Task: estimate the r²SCAN+rVV10 result for Ti/Ag(111) (single adatom, 1.5% biaxial tensile strain).
Answer: shortest adatom–Ag bond length at the global-minimum site 2.73 Å, vertical distance above the outermost atom of the clean surface, at the minimum-energy site 2.05 Å, net atomic charge from Bader analysis at the most stable site 0.83 e, magnitude of the adatom's Hirshfeld magnetic moment (spin only) at the lowest-energy site 2.44 Bohr magnetons and ΔE_hcp-fcc -0.007 eV